First-principles data

| formula | space group | functional | atomic volume [Å3/atom] |
|---|---|---|---|
| trigonal TlCdSbCl₆ | P312 | r2SCAN | 32 |
| tetragonal Mo₂Ni | I4/mcm | BEEF-vdW | 14 |